Simulation summary

formula	system	functional	remark	result
surface reaction CH3O* → HCHO* + H* on the Si-terminated PtSi(011) surface (axes b < a < c)	-	harmonic transition-state theory on rev-vdW-DF2	this method missed its lab check on barriers	decadic logarithm of the forward rate coefficient in s⁻¹ at 200 °C -0.9; decadic logarithm of the forward rate coefficient in s⁻¹ at 300 °C 1.4; decadic logarithm of the forward rate coefficient in s⁻¹ at 400 °C 3.0; log10 of the backward rate constant in site⁻¹ s⁻¹ at 300 °C and unit coverages 3.1
defect complex of an oxygen vacancy and an added chlorine atom near the a-Al2O3/a-InGaZnO4 heterointerface	2.4 angstroms inside the InGaZnO4 (amorphous) from interface 1	HISS	one site in one model; a nearby site is lower; a lower state of another sort isn't counted; a lower structure may be missing; not checked against measurements	reaction energy for defect passivation using Cl2 molecules as source or sink of atoms, Fermi level at the middle of the amorphous InGaZnO4 band gap (exothermic negative) -1.14 eV; reaction energy of passivation by HCl with release of 1/2 H2, Fermi level at midgap of amorphous InGaZnO4 (negative = exothermic) -0.12 eV